Calculated properties

hexagonal La₃Mg₂Ag₃ (P6₃/mcm, no. 193) by r²SCAN → volume-normalized absorption cross section of a small nanosphere in water (400–700 nm) 24 μm²/μm³, volume-normalized absorption cross section of a small nanosphere in water (700–1350 nm) 4.9 μm²/μm³
tetragonal K₄Cr₃Cl₁₀ (I4/mmm, no. 139) by HSE06 → size of the largest magnetic moment inside any chromium atomic sphere 3.60 μ_B